{"compound": "anti-rutile dititanium nitride", "system": "(0 0 1) slab, 6.0 Å film", "method": "r²SCAN", "work function φ [eV]": 3.10}
{"compound": "Br6OsRb2", "space_group": "Fm-3m, cubic", "system": "(1 1 1) slab, 17.9 Å film", "method": "PBEsol", "work function φ [eV]": 5.03}
{"compound": "Ge6V2W", "space_group": "C222, orthorhombic", "system": "(0 0 1) slab, 19.9 Å film", "method": "PBE", "work function φ [eV]": 4.35}
{"compound": "BiClNb", "space_group": "P3m1, trigonal", "system": "2D sheet, 4 layers", "method": "PBE", "remark": "doubtful", "work function φ [eV]": 3.75}